{"formula": "an As vacancy near the interface of pseudomorphic In0.5Ga0.5As on InP(001)", "case": "0.8 Å into the In0.5Ga0.5As from interface 1, at a site bonded to 1 Ga + 3 In", "xc": "HSE06 hybrid DFT", "remark": "one site in one model; one charge is only metastable; this method missed its lab check", "vertical level above valence band of In0.5Ga0.5As (charge +3 to +2) [eV]": 0.47, "relaxation energy after the vertical transition (charge +3 to +2) [eV]": 0.50, "mass-weighted displacement ΔQ between the charge states (+3/+2) [amu^½ Å]": 8.4}